amorphous La1O1.09N0.27 on monolayer WS2
functional: DFT-r2SCAN
remark: a learned potential made the glass; this method failed its lab check
insulator density: 5.848 g/cm³
insulator's optical permittivity: 4.735

amorphous Ba$_{0.6}$In$_{0.4}$O$_{1.2}$/4H-SiC insulator-semiconductor interface
functional: DFT-r2SCAN
remark: a learned potential made the glass
insulator density: 5.641 g/cm³
insulator's optical permittivity: 3.708

amorphous Sc$_{0.6}$Hf$_{0.4}$O$_{1.7}$/GaN insulator-semiconductor interface
functional: DFT-r2SCAN
remark: a learned potential made the glass
insulator density: 5.954 g/cm³
insulator's optical permittivity: 4.083

amorphous Hf0.7Tb0.3O1.85 on GaN
functional: DFT-r2SCAN
remark: a learned potential made the glass
insulator density: 8.732 g/cm³
insulator's optical permittivity: 4.046

amorphous B$_{0.5}$Si$_{0.5}$O$_{1.07}$N$_{0.46}$/Ge insulator-semiconductor interface
functional: DFT-r2SCAN
remark: a learned potential made the glass; this method failed its lab check
insulator density: 2.163 g/cm³
insulator's optical permittivity: 2.497

amorphous B2O3 on monolayer WS2
functional: DFT-r2SCAN
remark: a learned potential made the glass; this method failed its lab check
insulator density: 1.553 g/cm³
insulator's optical permittivity: 1.930

amorphous La$_{0.6}$B$_{0.4}$O$_{1.5}$/GaN insulator-semiconductor interface
functional: DFT-r2SCAN
remark: a learned potential made the glass
insulator density: 5.107 g/cm³
insulator's optical permittivity: 3.511

amorphous Hf0.5Si0.5O1.45N0.36 on Si
functional: DFT-r2SCAN
remark: a learned potential made the glass; this method failed its lab check
insulator density: 5.659 g/cm³
insulator's optical permittivity: 3.457

amorphous Mg$_{0.7}$B$_{0.3}$O$_{1.15}$/WS$_2$ monolayer insulator-semiconductor interface
functional: DFT-r2SCAN
remark: a learned potential made the glass; this method failed its lab check
insulator density: 2.646 g/cm³
insulator's optical permittivity: 2.566

amorphous Be$_{0.9}$Er$_{0.1}$O$_{1.05}$/Ge insulator-semiconductor interface
functional: DFT-r2SCAN
remark: a learned potential made the glass; this method failed its lab check
insulator density: 3.531 g/cm³
insulator's optical permittivity: 2.819

amorphous Hf$_{0.7}$Ga$_{0.3}$O$_{1.59}$N$_{0.18}$/GaN insulator-semiconductor interface
functional: DFT-r2SCAN
remark: a learned potential made the glass
insulator density: 8.145 g/cm³
insulator's optical permittivity: 4.224

amorphous Sn$_{0.9}$Mg$_{0.1}$O$_{1.9}$/GaN insulator-semiconductor interface
functional: DFT-r2SCAN
remark: a learned potential made the glass
insulator density: 5.898 g/cm³
insulator's optical permittivity: 3.928

amorphous Al$_{0.5}$Si$_{0.5}$N$_{1.17}$/4H-SiC insulator-semiconductor interface
functional: DFT-r2SCAN
remark: a learned potential made the glass
insulator density: 2.800 g/cm³
insulator's optical permittivity: 3.955

amorphous YO$_{1.29}$N$_{0.14}$/4H-SiC insulator-semiconductor interface
functional: DFT-r2SCAN
remark: a learned potential made the glass
insulator density: 4.941 g/cm³
insulator's optical permittivity: 4.064

amorphous MgO/InGaSb$_2$ insulator-semiconductor interface
functional: DFT-r2SCAN
remark: a learned potential made the glass; this method failed its lab check
insulator density: 2.906 g/cm³
insulator's optical permittivity: 2.899

amorphous Ga$_{0.9}$La$_{0.1}$O$_{1.29}$N$_{0.14}$/4H-SiC insulator-semiconductor interface
functional: DFT-r2SCAN
remark: a learned potential made the glass
insulator density: 5.159 g/cm³
insulator's optical permittivity: 3.618

amorphous Ta$_{0.9}$Y$_{0.1}$O$_{2.4}$/WS$_2$ monolayer insulator-semiconductor interface
functional: DFT-r2SCAN
remark: a learned potential made the glass; this method failed its lab check
insulator density: 6.739 g/cm³
insulator's optical permittivity: 3.886

amorphous B$_{0.5}$Si$_{0.5}$O$_{1.07}$N$_{0.46}$/GaN insulator-semiconductor interface
functional: DFT-r2SCAN
remark: a learned potential made the glass
insulator density: 2.163 g/cm³
insulator's optical permittivity: 2.497

amorphous Hf$_{0.8}$Sm$_{0.2}$O$_{1.9}$/GaN insulator-semiconductor interface
functional: DFT-r2SCAN
remark: a learned potential made the glass
insulator density: 8.868 g/cm³
insulator's optical permittivity: 4.170

amorphous P$_2$Sn$_2$O$_9$/4H-SiC insulator-semiconductor interface
functional: DFT-r2SCAN
remark: a learned potential made the glass
insulator density: 3.576 g/cm³
insulator's optical permittivity: 2.573

amorphous SiO$_{1.71}$N$_{0.19}$/GaAs insulator-semiconductor interface
functional: DFT-r2SCAN
remark: a learned potential made the glass; this method failed its lab check
insulator density: 2.292 g/cm³
insulator's optical permittivity: 2.270

amorphous B$_{0.6}$Y$_{0.4}$O$_{1.29}$N$_{0.14}$/Si$_3$Ge insulator-semiconductor interface
functional: DFT-r2SCAN
remark: a learned potential made the glass; this method failed its lab check
insulator density: 3.491 g/cm³
insulator's optical permittivity: 3.060

amorphous Hf$_{0.7}$Al$_{0.3}$O$_{1.35}$N$_{0.34}$/GaN insulator-semiconductor interface
functional: DFT-r2SCAN
remark: a learned potential made the glass
insulator density: 7.747 g/cm³
insulator's optical permittivity: 4.285

amorphous P$_2$Zr$_2$O$_9$/GaN insulator-semiconductor interface
functional: DFT-r2SCAN
remark: a learned potential made the glass
insulator density: 3.295 g/cm³
insulator's optical permittivity: 2.894

amorphous Si$_{0.7}$Ta$_{0.3}$O$_{1.84}$N$_{0.2}$/4H-SiC insulator-semiconductor interface
functional: DFT-r2SCAN
remark: a learned potential made the glass
insulator density: 3.899 g/cm³
insulator's optical permittivity: 2.778

amorphous Hf0.6Ca0.4O1.37N0.15 on 4H-SiC
functional: DFT-r2SCAN
remark: a learned potential made the glass
insulator density: 6.689 g/cm³
insulator's optical permittivity: 3.858

amorphous Hf$_{0.8}$Be$_{0.2}$O$_{1.8}$/Si insulator-semiconductor interface
functional: DFT-r2SCAN
remark: a learned potential made the glass; this method failed its lab check
insulator density: 8.361 g/cm³
insulator's optical permittivity: 3.982

amorphous Ca2La2O5 on 4H-SiC
functional: DFT-r2SCAN
remark: a learned potential made the glass
insulator density: 4.470 g/cm³
insulator's optical permittivity: 3.623

amorphous AlInO$_3$/GaN insulator-semiconductor interface
functional: DFT-r2SCAN
remark: a learned potential made the glass
insulator density: 4.915 g/cm³
insulator's optical permittivity: 3.433

amorphous Zr$_{0.9}$Sr$_{0.1}$O$_{1.9}$/4H-SiC insulator-semiconductor interface
functional: DFT-r2SCAN
remark: a learned potential made the glass
insulator density: 5.159 g/cm³
insulator's optical permittivity: 4.342

amorphous La$_{0.6}$Ga$_{0.4}$O$_{1.5}$/Si insulator-semiconductor interface
functional: DFT-r2SCAN
remark: a learned potential made the glass; this method failed its lab check
insulator density: 5.566 g/cm³
insulator's optical permittivity: 3.756

amorphous AlTaO$_4$/Ge insulator-semiconductor interface
functional: DFT-r2SCAN
remark: a learned potential made the glass; this method failed its lab check
insulator density: 5.260 g/cm³
insulator's optical permittivity: 3.216